Compound; Symmetry; Case; Theory; Remark; P 2p core-level binding energy shift from the defect-free crystal [eV]
zincblende GaP; -; Rh substituting for Ga, charge +2, atom: P with 1 Rh at 2.27 Å and 3 Ga at 2.42 to 2.43 Å, 2.3 Å from the defect; HSE06 ΔSCF on r2SCAN geometries; "such values missed their lab check, which had only other elements; one k-point can split like atoms by about 0.3 eV; less sure, as charge may have moved towards the hole"; 1.06
zinc-blende InP; F-43m; Be on In's site next to P on In's site, charge -1, atom: P with 3 In at 2.49 to 2.51 Å and 1 P at 2.85 Å, 2.9 Å from the defect; HSE06 ΔSCF on r2SCAN geometries; "such values missed their lab check, which had only other elements; one k-point can split like atoms by about 0.3 eV"; -1.06